Simulation summary

Compound  Symmetry  Case  Functional  Electron work function [eV]
(001)-oriented Zr$_{5}$Te surface  No. 12  -  r²SCAN  3.71
(100)-oriented Ga$_{2}$TaHf$_{3}$ surface  No. 42  -  r²SCAN  4.60
(105)-oriented Ga$_{4}$CdRh$_{5}$ surface  No. 123  -  r²SCAN  4.77
(0001)-oriented multilayer Ti$_{3}$C$_{2}$ MXene surface  -  -  r²SCAN  4.71
(11$\bar{2}$3)-oriented Rh$_{3}$Y$_{2}$Ge surface  No. 166  -  r²SCAN  3.72
(11$\bar{2}$0)-oriented In$_{2}$Rh$_{3}$Hf$_{2}$ surface  No. 160  -  r²SCAN  4.25
(111)-oriented Sn$_{2}$Ni$_{2}$Gd surface  No. 129  -  r²SCAN  4.04
(11$\bar{2}$1)-oriented hexagonal Ta$_{2}$N surface  No. 162  -  r²SCAN  4.18
(331)-oriented VMn$_{2}$Ge surface  No. 225  -  r²SCAN  3.93
Ti2Nb3Mo4  I4/mmm  (109) surface  r²SCAN  4.57
(010)-oriented HgNaGe surface  No. 14  -  DFT-LDA  3.80
(221)-oriented Zr$_{3}$MgN surface  No. 221  -  r²SCAN  3.68
(310)-oriented Y$_{3}$Ge$_{2}$ surface  No. 127  -  r²SCAN  3.36
La6Au2N  P21/c  (10-2) surface  r²SCAN  2.79
(0001)-oriented shandite-type Tl$_{2}$Pd$_{3}$S$_{2}$ surface  -  -  r²SCAN  4.57
(211)-oriented IrTiHf surface  No. 74  -  r²SCAN  4.07
CaSc5Pd6  P4/mmm  (001) surface  r²SCAN  2.22
Re4As5S4  F-43m  (100) surface  r2SCAN+rVV10  4.86
(0001)-oriented Pd$_{4}$W surface  No. 166  -  r²SCAN  5.38
(010)-oriented Bi$_{3}$Sr$_{2}$ surface  No. 52  -  r²SCAN  3.40
(11$\bar{2}$2)-oriented Be$_{2}$Hf surface  No. 191  -  r²SCAN  3.95
(102)-oriented Al$_{2}$Ir surface  No. 62  -  r²SCAN  3.86
(10$\bar{1}$0)-oriented Al$_{2}$Nb surface  No. 194  -  r²SCAN  4.38
(116)-oriented Al$_{2}$Ga$_{2}$Pr surface  No. 139  -  r²SCAN  4.00